Calculated properties

At the r2SCAN+rVV10 level, the band of the N-H stretch of weakly hydrogen-bonded NH bonded to two Si (one mode per cell) at the reacting site before the step N-HfCl3* + NH3 → N-HfCl2(NH2)* + HCl (earlier: HfCl4 binds at N-H and loses Cl as HCl) on NH$_{2}$/NH-terminated β-Si$_{3}$N$_{4}$(0001) (6.0 NH$_{2}$ nm⁻², 6.0 NH nm⁻²) (1.5 nm² surface cell) (remark: such values missed their lab check in r2SCAN+rVV10; rough for a hydrogen-bonded group) shows a band position with Morse anharmonic correction of 3192 cm-1.